Simulation summary

## fcc Rh(111) with a thin melt-quenched Ru overlayer, layer coverage 32 nm⁻², mean over 2 configurations, surface supercell area 100 Å²
DFT-r2SCAN results
remark: a learned potential made the layer
average Rh–Ru bond length between deposited atoms and the substrate: 2.69 Å